Calculated properties

Crystal	Symmetry	System	Functional	Density of states within about 0.2 eV of the Fermi level [states/eV per atom]
La$_2$Ir$_3$Ga	R$\bar{3}$m	-	DFT (LDA)	0.496
WPt5	P-62m	at 6 GPa	DFT-r2SCAN	1.011